compound & symmetry & theory & shortest distance from Ir to its first shell of neighbours [Å] & longest distance from Ir to its first shell of neighbours [Å] \\
\hline
IrPtNi2Si4 & Pm, monoclinic & DFT (r2SCAN) & 2.323 & 2.844 \\